r²SCAN predicts that InGaAl3P5 in R3m has a direction-averaged hole mass mh (harmonic mean) of 0.360 m0.